First-principles data

| Compound | Symmetry | System | Method | Remark | Formation energy [eV] |
|---|---|---|---|---|---|
| ZrTaB4 | P6/mmm | neutral O interstitial, 24-atom cell, from the pure elements | MACE-MPA-0 (machine-learned potential) | - | 0.85 |
| orthorhombic NaLiAu₂Ge₂ | Imm2 | neutral Li-on-Na antisite defect (Li_{Na}), pure-element reservoirs, 24-atom supercell | DFT (r2SCAN) | doubtful: it includes the strain energy of another functional's geometry | -0.15 |
| tetragonal MgAl₂S₂Se₂ | I4₁md | neutral vacant Al site (Va_{Al}), pure-element reservoirs, 28-atom supercell | DFT (r2SCAN) | doubtful: it includes the strain energy of another functional's geometry | 5.86 |
| In4Ga2P3As3 | P1 | neutral As-on-P antisite (site 3 of 3), 24-atom cell, from the pure elements | DFT (r2SCAN) | - | -0.10 |
| tetragonal ZrNbO₄ | P-4m2 | neutral vacant Nb site (Va_{Nb}), pure-element reservoirs, 24-atom supercell | PET-MAD-S 1.6 (machine-learned potential) | - | 2.61 |
| monoclinic Cd₂Sn₃O₈ | C2/m | neutral Cd-on-Sn antisite defect (Cd_{Sn}) (site 2 of 2), pure-element reservoirs, 26-atom supercell | DFT (PBE) | - | 4.95 |
| GeSc2Se2Te2 | R3m | neutral Se-on-Ge antisite, 28-atom cell, from the pure elements | DFT (LDA) | doubtful: it includes the strain energy of another functional's geometry | 0.61 |
| trigonal WMo₃SeTe₇ | P3m1 | neutral vacant Mo site (Va_{Mo}) (site 1 of 3), pure-element reservoirs, 36-atom supercell | DFT (PBEsol) | doubtful: it includes the strain energy of another functional's geometry | 3.29 |
| Sn3Si5C4Ge4 | P3m1 | neutral Sn vacancy (next to 3 C), 48-atom cell, from the pure elements | PET-OMat-S (machine-learned potential) | - | 1.03 |
| gallium selenide (GaSe) | - | neutral Ga-on-Se antisite defect (Ga_{Se}) in a sheet, Ga-rich environment, 36 atoms per supercell | DFT (r2SCAN) | - | 1.95 |
| LiAsSe2 | C2/m | neutral Li vacancy, 32-atom cell, from the pure elements | DFT (PBE) | doubtful: it includes the strain energy of another functional's geometry | 2.76 |
| orthorhombic Ti₂CuAl | Pmmm | neutral vacant Cu site (Va_{Cu}), pure-element reservoirs, 32-atom supercell | PET-MAD-S 1.6 (machine-learned potential) | - | 2.07 |
| HfZrN2 | Pm | neutral N vacancy (site 1 of 6), 24-atom cell, from the pure elements | DFT (r2SCAN) | doubtful | 3.53 |
| orthorhombic MnVO₄ | Pmn2₁ | neutral vacant O site (Va_{O}) (next to 2 Mn and 1 V), pure-element reservoirs, 24-atom supercell | DFT (PBE) | - | 2.71 |
| orthorhombic In₃Ga₂P₃As₂ | Imm2 | neutral vacant Ga site (Va_{Ga}) (next to 4 P), pure-element reservoirs, 30-atom supercell | DFT (PBEsol) | doubtful: it includes the strain energy of another functional's geometry | 3.85 |
| rhombohedral LiHgP | R3m | neutral vacant Hg site (Va_{Hg}), +3% biaxial (111) strain, 24-atom supercell, elemental reference states | PBEsol+D3(BJ) | doubtful: it includes the strain energy of another functional's geometry | 2.05 |
| GeBi₂Te₄ | - | neutral Bi-on-Te antisite defect (Bi_{Te}) (next to 3 Ge) in a sheet, supercell of 28 atoms at an in-plane biaxial strain of +1%, chemical potentials of the pure elements | DFT (PBE) | doubtful: it includes the strain energy of another functional's geometry | 0.97 |
| tetragonal GeSiO₄ | P-42₁m | neutral vacant Si site (Va_{Si}), pure-element reservoirs, 24-atom supercell | MACE-MPA-0 (machine-learned potential) | - | 13.56 |
| rhombohedral HfNb₂TiSi₄ | R3m | neutral vacant Hf site (Va_{Hf}), pure-element reservoirs, 32-atom supercell | DFT (r2SCAN) | - | 3.48 |
| NbWTi2O8 | Pm | neutral O vacancy (site 4 of 8), 24-atom cell, from the pure elements | DFT (LDA) | - | 6.03 |
| Zn5S3Te2 | C2 | neutral Zn vacancy (site 3 of 3), 40-atom cell, from the pure elements | DFT (r2SCAN) | - | 2.78 |
| tetragonal titanium nitride (TiN) | I4/mmm | neutral vacant N site (Va_{N}), biaxially strained by -4.5% in the (001) plane, supercell of 32 atoms, nitrogen-rich | MACE-MPA-0 (machine-learned potential) | - | 2.26 |
| NiCuAl | P3m1 | neutral Al-on-Ni antisite, 27-atom cell, from the pure elements | MACE-MPA-0 (machine-learned potential) | - | -0.34 |
| orthorhombic boron nitride (BN) | Fmm2 | neutral vacant B site (Va_{B}), biaxially strained by +0.75% in the (010) plane, supercell of 24 atoms, boron-rich | DFT (LDA) | doubtful: it includes the strain energy of another functional's geometry | 10.39 |